| compound | system | method | remark | harmonic frequency [cm-1] |
|---|---|---|---|---|
| OH-terminated α-cristobalite SiO<sub>2</sub>(101) with 4.9 single Si-OH groups per nm² | band of the Si-O stretch of O bonded to Hf and Si (mixed with the Hf-O stretch of O bonded to Hf and Si; one mode per cell) at the reacting site before the step Hf-O-H* + Zr(NMe2)4 → Hf-O-Zr(NMe2)3* + HNMe2 (earlier: HfCl4 binds at O-H and loses Cl as HCl, then H2O replaces the grafted group's Cl with OH, releasing HCl (three times)), 1.6 nm² cell | rev-vdW-DF2 | such values missed their lab check in r2SCAN+rVV10 | 1019 |